Relaxed structures from a DFT study of Se on Si's site at the perfect screw dislocation in Si (Fd-3m)

They can include metastable forms and reference structures, such as a clean host or a free molecule. Learned potentials proposed many of the starting structures, and made any amorphous part.

The defect in the dipole's cell (SeSi575), relaxed in r2SCAN:
576
Lattice="20.3435 -18.8596 1.9249 19.8426 18.8596 -1.9245 0 0 15.3992" pbc="T T T"
Si 28.891 9.81 -0.949
Si 13.287 8.972 -0.682
Si 26.659 9.064 -0.723
Si 13.28 6.615 -0.624
Si 24.415 13.007 -0.566
Si 17.764 5.877 -0.459
Si 24.439 5.923 -0.529
Si 19.976 9.038 -0.484
Si 15.509 9.773 -0.541
Si 22.198 9.842 -0.527
Si 15.512 12.13 -0.499
Si 22.193 12.201 -0.472
Si 19.983 6.682 -0.448
Si 17.731 12.933 -0.426
Si 17.791 3.522 -0.325
Si 17.716 15.287 -0.289
Si 19.924 16.106 -0.276
Si 15.731 0.365 -0.038
Si 39.062 0.383 0.026
Si 19.858 18.458 -0.031
Si 5.601 0.444 0.083
Si 28.767 0.512 0.277
Si 13.5 -2.811 0.352
Si 26.69 -2.713 0.384
Si 5.49 2.79 0.357
Si 34.524 3.464 0.404
Si 32.305 2.639 0.529
Si 11.317 -3.703 0.642
Si 7.72 3.516 0.604
Si 11.305 -6.022 0.718
Si 7.712 5.892 0.695
Si 29.119 -6.678 0.812
Si 30.016 6.661 0.857
Si 30.022 9.022 0.928
Si 9.055 -6.69 1.048
Si 9.926 6.663 1.042
Si 9.926 9.029 0.956
Si 31.33 -5.933 1.216
Si 27.769 5.984 1.184
Si 12.164 9.766 1.199
Si 25.548 9.845 1.247
Si 31.351 -3.567 1.274
Si 12.203 2.682 1.345
Si 27.76 3.659 1.26
Si 14.41 5.849 1.347
Si 25.547 12.21 1.309
Si 6.765 -2.664 1.383
Si 16.634 6.646 1.442
Si 23.325 6.705 1.407
Si 16.63 9.003 1.4
Si 23.32 9.062 1.38
Si 18.851 9.806 1.442
Si 14.397 12.913 1.418
Si 4.548 -3.489 1.51
Si 25.565 2.79 1.523
Si 14.424 3.49 1.488
Si 21.105 5.902 1.483
Si 18.845 12.161 1.492
Si 21.062 12.967 1.478
Si 33.569 -2.808 1.617
Si 10.284 -0.548 1.6
Si 18.914 2.736 1.632
Si 21.127 3.545 1.609
Si 21.036 15.321 1.621
Si 33.478 -0.461 1.835
Si 25.495 0.434 1.821
Si 16.776 -0.43 1.945
Si 23.33 -0.385 1.895
Si 2.204 0.42 1.915
Si 12.403 0.357 1.876
Si 18.983 0.385 1.892
Si 35.705 0.353 1.936
Si 6.678 -0.337 2.03
Si 19.158 -16.125 2.191
Si 21.369 -15.308 2.206
Si 21.261 -3.539 2.183
Si 16.823 -2.784 2.173
Si 23.471 -2.73 2.209
Si 21.345 -12.954 2.331
Si 19.08 -6.702 2.326
Si 21.297 -5.894 2.328
Si 14.613 -3.589 2.283
Si 27.904 -3.493 2.27
Si 35.657 2.7 2.281
Si 4.367 3.583 2.283
Si 16.88 -12.224 2.376
Si 23.562 -12.149 2.401
Si 16.872 -9.865 2.422
Si 23.555 -9.794 2.424
Si 19.092 -9.059 2.374
Si 14.627 -5.945 2.415
Si 14.657 -13.031 2.471
Si 25.769 -6.629 2.483
Si 10.152 -2.773 2.509
Si 12.412 -9.095 2.626
Si 25.771 -8.982 2.557
Si 12.414 -6.745 2.63
Si 27.981 -5.831 2.635
Si 8.814 2.873 2.65
Si 31.159 3.467 2.573
Si 31.153 5.836 2.707
Si 28.81 0.493 2.801
Si 8.711 0.566 2.929
Si 28.893 9.824 2.906
Si 7.935 -5.869 3.04
Si 11.059 5.858 3.036
Si 32.522 -6.74 3.128
Si 28.923 2.815 3.096
Si 7.947 -3.499 3.158
Si 11.061 3.49 3.177
Si 13.284 6.641 3.23
Si 26.664 6.708 3.163
Si 13.282 9.003 3.173
Si 26.664 9.067 3.151
Si 24.44 5.927 3.329
Si 15.51 9.782 3.31
Si 22.195 9.836 3.32
Si 24.412 12.997 3.273
Si 24.456 3.573 3.448
Si 17.758 5.87 3.389
Si 19.978 6.676 3.398
Si 19.974 9.032 3.364
Si 15.51 12.138 3.355
Si 22.191 12.194 3.375
Si 17.728 12.941 3.428
Si 34.758 -3.593 3.495
Se 30.363 -2.814 3.459
Si 3.4 -2.718 3.493
Si 15.562 2.701 3.47
Si 17.779 3.513 3.52
Si 36.961 -2.784 3.583
Si 22.245 2.764 3.554
Si 17.717 15.296 3.576
Si 19.922 16.109 3.585
Si 26.76 -0.363 3.686
Si 3.246 -0.377 3.829
Si 20.098 -0.403 3.843
Si 36.889 -0.431 3.808
Si 15.601 0.358 3.821
Si 22.289 0.413 3.812
Si 19.841 18.46 3.847
Si 13.376 -0.457 3.924
Si 5.41 0.441 3.901
Si 32.554 0.372 3.893
Si 39.094 0.388 3.85
Si 22.501 -16.089 4.104
Si 18.032 -15.347 4.149
Si 17.942 -3.57 4.112
Si 20.152 -2.756 4.081
Si 17.967 -5.925 4.245
Si 24.664 -3.489 4.176
Si 13.484 -2.803 4.201
Si 26.901 -2.702 4.198
Si 30.434 -0.458 4.235
Si 5.476 2.801 4.208
Si 18.007 -12.99 4.28
Si 24.694 -12.92 4.328
Si 20.227 -12.18 4.265
Si 20.219 -9.822 4.3
Si 22.441 -9.015 4.335
Si 15.75 -6.729 4.327
Si 22.433 -6.656 4.277
Si 34.532 3.491 4.271
Si 13.539 -12.248 4.442
Si 15.754 -9.086 4.363
Si 24.656 -5.847 4.365
Si 32.308 2.694 4.42
Si 26.917 -12.13 4.496
Si 13.537 -9.894 4.504
Si 26.918 -9.771 4.498
Si 11.255 -3.527 4.455
Si 7.66 3.695 4.488
Si 29.141 -6.623 4.639
Si 11.264 -5.903 4.554
Si 7.672 6.016 4.558
Si 29.147 -8.996 4.735
Si 30.021 6.646 4.696
Si 30.019 9.01 4.77
Si 9.93 9.052 4.8
Si 9.05 -6.671 4.906
Si 9.922 6.689 4.881
Si 31.412 -5.992 5.029
Si 27.808 5.872 5.036
Si 27.818 3.493 5.13
Si 12.162 9.791 5.071
Si 25.533 9.868 5.094
Si 6.773 -2.695 5.203
Si 12.212 2.653 5.221
Si 14.409 5.838 5.194
Si 16.63 9.001 5.249
Si 23.314 9.064 5.231
Si 25.532 12.223 5.162
Si 31.654 -3.694 5.314
Si 4.554 -3.504 5.348
Si 14.431 3.474 5.341
Si 21.098 5.905 5.332
Si 16.633 6.642 5.291
Si 23.316 6.707 5.257
Si 18.853 9.805 5.291
Si 18.85 12.162 5.341
Si 14.398 12.915 5.279
Si 21.069 12.971 5.327
Si 8.69 0.538 5.45
Si 25.584 2.774 5.368
Si 33.765 -2.78 5.475
Si 18.905 2.737 5.477
Si 21.117 3.55 5.454
Si 21.05 15.328 5.473
Si 25.689 0.43 5.633
Si 6.574 -0.369 5.734
Si 16.774 -0.433 5.747
Si 23.462 -0.378 5.738
Si 33.708 -0.425 5.741
Si 18.964 0.385 5.715
Si 2.203 0.417 5.815
Si 35.867 0.379 5.8
Si 12.297 0.327 5.87
Si 19.173 -16.121 6.034
Si 21.294 -3.529 6.029
Si 16.816 -2.784 6.011
Si 21.384 -15.31 6.051
Si 14.607 -3.595 6.126
Si 23.519 -2.723 6.055
Si 35.695 2.715 6.128
Si 4.362 3.579 6.139
Si 21.358 -12.953 6.178
Si 16.887 -12.21 6.229
Si 19.099 -9.049 6.225
Si 19.09 -6.692 6.179
Si 21.31 -5.884 6.179
Si 14.666 -13.013 6.333
Si 23.577 -12.147 6.25
Si 16.878 -9.853 6.274
Si 23.569 -9.791 6.274
Si 25.789 -6.642 6.328
Si 14.627 -5.95 6.255
Si 28.039 -3.494 6.31
Si 12.406 -9.093 6.447
Si 25.797 -9.004 6.402
Si 12.405 -6.735 6.431
Si 8.822 2.762 6.355
Si 28.017 -5.854 6.516
Si 10.158 -2.882 6.501
Si 31.128 3.484 6.459
Si 31.138 5.853 6.565
Si 30.391 -0.58 6.733
Si 28.89 9.811 6.749
Si 10.264 -0.576 6.777
Si 7.917 -5.864 6.898
Si 11.041 5.859 6.875
Si 32.511 -6.71 7.02
Si 7.914 -3.498 7.037
Si 30.272 -2.89 6.987
Si 11.029 3.489 6.996
Si 26.656 6.716 6.961
Si 13.286 8.977 7.016
Si 26.658 9.066 6.971
Si 28.918 2.756 7.086
Si 13.279 6.62 7.073
Si 24.415 13.007 7.135
Si 17.763 5.878 7.24
Si 24.44 5.92 7.167
Si 19.976 9.039 7.217
Si 15.509 9.773 7.161
Si 22.197 9.843 7.173
Si 15.511 12.129 7.206
Si 22.192 12.202 7.23
Si 3.422 -2.72 7.338
Si 15.577 2.71 7.327
Si 24.453 3.564 7.287
Si 19.982 6.683 7.251
Si 17.731 12.933 7.279
Si 34.794 -3.596 7.395
Si 22.238 2.763 7.391
Si 17.789 3.524 7.373
Si 17.734 15.286 7.44
Si 19.936 16.105 7.441
Si 36.981 -2.779 7.469
Si 32.423 0.333 7.607
Si 22.283 0.409 7.611
Si 13.565 -0.451 7.74
Si 3.377 -0.376 7.689
Si 20.076 -0.404 7.667
Si 26.666 -0.371 7.68
Si 36.894 -0.429 7.716
Si 15.728 0.367 7.66
Si 39.079 0.392 7.729
Si 19.862 18.457 7.676
Si 5.6 0.444 7.783
Si 20.15 -2.755 7.916
Si 22.495 -16.088 7.966
Si 18.058 -15.329 7.995
Si 17.937 -3.564 7.953
Si 24.652 -3.501 8.041
Si 13.494 -2.811 8.048
Si 28.779 0.538 8.003
Si 18.022 -12.977 8.128
Si 20.238 -12.173 8.111
Si 20.226 -9.819 8.147
Si 22.437 -6.658 8.126
Si 17.961 -5.92 8.092
Si 5.489 2.789 8.057
Si 34.535 3.475 8.107
Si 24.693 -12.924 8.188
Si 15.75 -9.082 8.213
Si 22.447 -9.014 8.183
Si 15.742 -6.725 8.177
Si 24.66 -5.858 8.212
Si 26.883 -2.698 8.155
Si 32.314 2.657 8.236
Si 13.528 -12.23 8.296
Si 11.312 -3.703 8.338
Si 7.72 3.515 8.303
Si 26.907 -12.121 8.395
Si 13.523 -9.866 8.352
Si 26.909 -9.77 8.38
Si 11.303 -6.022 8.417
Si 7.711 5.89 8.394
Si 29.144 -6.661 8.517
Si 29.145 -9.025 8.601
Si 30.015 6.668 8.556
Si 30.021 9.027 8.626
Si 9.054 -6.689 8.747
Si 9.925 6.659 8.741
Si 9.924 9.023 8.658
Si 31.359 -5.902 8.9
Si 27.763 6 8.876
Si 12.159 9.767 8.899
Si 25.549 9.844 8.945
Si 31.362 -3.533 9.034
Si 12.202 2.683 9.042
Si 27.75 3.682 8.952
Si 14.408 5.852 9.046
Si 25.548 12.21 9.008
Si 6.764 -2.664 9.085
Si 16.633 6.646 9.142
Si 23.325 6.704 9.103
Si 16.628 9.002 9.101
Si 23.321 9.061 9.078
Si 18.85 9.805 9.144
Si 14.38 12.912 9.117
Si 4.547 -3.489 9.213
Si 25.564 2.79 9.22
Si 14.422 3.492 9.187
Si 21.105 5.902 9.18
Si 18.842 12.159 9.197
Si 21.06 12.966 9.181
Si 33.596 -2.805 9.277
Si 10.283 -0.548 9.299
Si 18.912 2.736 9.329
Si 21.125 3.546 9.304
Si 21.04 15.319 9.335
Si 25.494 0.431 9.515
Si 33.491 -0.461 9.551
Si 16.773 -0.43 9.641
Si 23.328 -0.382 9.593
Si 2.206 0.418 9.618
Si 12.402 0.358 9.574
Si 18.98 0.386 9.586
Si 35.712 0.361 9.639
Si 6.677 -0.338 9.731
Si 19.169 -16.116 9.892
Si 21.378 -15.301 9.907
Si 21.269 -3.54 9.871
Si 16.814 -2.784 9.861
Si 23.481 -2.726 9.9
Si 21.352 -12.947 10.031
Si 19.083 -6.7 10.023
Si 21.301 -5.893 10.025
Si 14.607 -3.589 9.976
Si 35.662 2.705 9.982
Si 4.365 3.578 9.984
Si 16.885 -12.218 10.076
Si 23.57 -12.143 10.101
Si 16.874 -9.86 10.121
Si 23.566 -9.786 10.126
Si 19.096 -9.056 10.072
Si 14.626 -5.944 10.112
Si 14.662 -13.023 10.172
Si 25.785 -6.622 10.188
Si 28.035 -3.49 10.228
Si 10.153 -2.773 10.208
Si 12.412 -9.092 10.324
Si 25.785 -8.977 10.26
Si 12.413 -6.743 10.328
Si 8.813 2.871 10.35
Si 31.154 3.479 10.276
Si 28.022 -5.857 10.377
Si 31.152 5.844 10.406
Si 28.795 0.556 10.522
Si 8.711 0.565 10.629
Si 28.893 9.825 10.606
Si 7.936 -5.869 10.739
Si 11.059 5.853 10.735
Si 32.507 -6.741 10.829
Si 28.904 2.862 10.792
Si 7.948 -3.499 10.858
Si 11.061 3.487 10.876
Si 13.282 6.64 10.932
Si 26.662 6.712 10.862
Si 13.276 9.004 10.874
Si 26.664 9.069 10.851
Si 30.229 -2.785 10.973
Si 24.438 5.93 11.026
Si 15.504 9.782 11.011
Si 22.196 9.834 11.02
Si 24.414 12.995 10.974
Si 24.45 3.576 11.142
Si 17.758 5.869 11.088
Si 19.979 6.674 11.097
Si 19.975 9.03 11.063
Si 15.495 12.137 11.055
Si 22.193 12.191 11.075
Si 17.716 12.939 11.129
Si 34.705 -3.594 11.201
Si 3.403 -2.72 11.201
Si 15.562 2.701 11.168
Si 22.239 2.768 11.249
Si 17.779 3.512 11.219
Si 36.922 -2.788 11.289
Si 17.684 15.294 11.279
Si 19.9 16.106 11.289
Si 26.749 -0.342 11.391
Si 3.246 -0.379 11.532
Si 20.088 -0.402 11.537
Si 36.881 -0.434 11.513
Si 15.601 0.358 11.519
Si 22.278 0.418 11.504
Si 19.835 18.456 11.548
Si 13.376 -0.457 11.623
Si 32.492 0.346 11.588
Si 5.41 0.438 11.603
Si 39.087 0.384 11.553
Si 22.5 -16.092 11.806
Si 18.036 -15.344 11.849
Si 17.926 -3.571 11.797
Si 20.128 -2.756 11.756
Si 17.963 -5.926 11.94
Si 24.604 -3.491 11.888
Si 13.485 -2.802 11.899
Si 30.369 -0.561 11.856
Si 5.475 2.797 11.91
Si 18.009 -12.988 11.98
Si 24.689 -12.928 12.029
Si 20.228 -12.18 11.965
Si 20.217 -9.823 12
Si 22.438 -9.017 12.035
Si 15.748 -6.729 12.024
Si 22.428 -6.659 11.977
Si 26.821 -2.673 11.99
Si 34.519 3.483 11.966
Si 13.539 -12.245 12.142
Si 15.753 -9.085 12.061
Si 24.648 -5.85 12.067
Si 32.297 2.673 12.109
Si 26.911 -12.146 12.197
Si 13.536 -9.891 12.203
Si 26.907 -9.791 12.204
Si 11.256 -3.527 12.155
Si 7.659 3.688 12.189
Si 11.264 -5.902 12.254
Si 7.669 6.007 12.26
Si 29.136 -6.682 12.373
Si 30.019 6.647 12.397
Si 29.136 -9.04 12.451
Si 9.926 9.026 12.508
Si 30.019 9.011 12.471
Si 9.051 -6.67 12.606
Si 9.922 6.669 12.586
Si 31.385 -6.018 12.739
Si 27.803 5.879 12.74
Si 27.806 3.505 12.834
Si 12.153 9.78 12.779
Si 25.535 9.865 12.797
Si 31.383 -3.703 12.874
Si 6.778 -2.696 12.905
Si 12.213 2.652 12.922
Si 14.409 5.836 12.894
Si 16.63 9 12.947
Si 23.316 9.063 12.931
Si 25.534 12.22 12.863
Si 14.432 3.473 13.041
Si 21.098 5.905 13.032
Si 16.633 6.641 12.991
Si 23.316 6.706 12.957
Si 18.853 9.803 12.989
Si 18.848 12.161 13.037
Si 14.377 12.911 12.982
Si 21.068 12.969 13.024
Si 4.561 -3.506 13.051
Si 33.577 -2.82 13.134
Si 25.57 2.788 13.067
Si 8.692 0.536 13.151
Si 18.905 2.736 13.177
Si 21.117 3.55 13.155
Si 21.047 15.326 13.166
Si 25.666 0.446 13.332
Si 33.659 -0.461 13.424
Si 6.576 -0.371 13.435
Si 16.773 -0.433 13.446
Si 23.439 -0.373 13.431
Si 18.962 0.384 13.415
Si 2.199 0.414 13.516
Si 35.825 0.356 13.492
Si 12.299 0.326 13.57
Si 19.168 -16.126 13.736
Si 21.229 -3.537 13.709
Si 16.816 -2.785 13.708
Si 23.423 -2.72 13.73
Si 21.38 -15.315 13.752
Si 14.608 -3.594 13.825
Si 35.675 2.697 13.822
Si 4.359 3.575 13.839
Si 21.353 -12.959 13.879
Si 16.881 -12.216 13.929
Si 19.091 -9.054 13.924
Si 19.078 -6.699 13.876
Si 21.293 -5.891 13.875
Si 14.66 -13.02 14.032
Si 23.572 -12.154 13.951
Si 16.872 -9.859 13.973
Si 23.559 -9.798 13.975
Si 25.77 -6.653 14.031
Si 14.627 -5.95 13.954
Si 27.944 -3.496 14.028
Si 12.406 -9.093 14.147
Si 25.785 -9.014 14.104
Si 12.405 -6.735 14.131
Si 8.823 2.76 14.057
Si 27.992 -5.86 14.215
Si 10.164 -2.883 14.203
Si 31.119 3.47 14.15
Si 31.134 5.841 14.264
Si 30.356 -0.589 14.377
Si 10.266 -0.576 14.478
Si 7.919 -5.865 14.599
Si 11.043 5.853 14.579
Si 32.496 -6.722 14.721
Si 7.919 -3.498 14.738
Si 30.167 -2.88 14.707
Si 11.031 3.484 14.699
Si 26.657 6.713 14.67
Si 28.908 2.741 14.781
Si 3.42 -2.72 15.034
Si 15.579 2.708 15.028
Si 24.449 3.569 14.992
Si 34.683 -3.598 15.062
Si 22.236 2.765 15.094
Si 36.903 -2.787 15.155
Si 32.387 0.312 15.291
Si 22.279 0.412 15.316
Si 13.567 -0.451 15.442
Si 3.377 -0.376 15.387
Si 20.072 -0.403 15.369
Si 26.633 -0.371 15.367
Si 36.872 -0.437 15.406
Si 20.138 -2.755 15.622
Si 22.491 -16.092 15.666
Si 18.041 -15.343 15.693
Si 17.93 -3.565 15.656
Si 24.516 -3.522 15.69
Si 18.011 -12.989 15.827
Si 20.228 -12.183 15.811
Si 20.214 -9.829 15.847
Si 22.415 -6.672 15.823
Si 17.958 -5.922 15.793
Si 24.688 -12.929 15.889
Si 15.748 -9.085 15.913
Si 22.431 -9.026 15.882
Si 15.74 -6.727 15.877
Si 24.629 -5.87 15.908
Si 13.523 -12.237 15.995
Si 26.903 -12.127 16.095
Si 13.521 -9.871 16.052
Si 26.9 -9.778 16.081
Si 29.137 -9.038 16.299
